cleavage of RuH2(PF3)4* into RuH(PF3)4* + H* on a RuAl(100) slab terminated by Al and pre-covered by 4.3 C2H5 per nm², cell cross-section 1.61 nm^2 by rev-vdW-DF2 (remark: the program warned about an electronic state) -> dTS(Ru-H), breaking bond 2.15 angstrom, imaginary frequency of the transition state (magnitude, rigid slab) 586 cm^-1, net Bader charge of the adsorbate at the transition state -0.82 e, zero-point energy correction to the forward activation energy -0.15 eV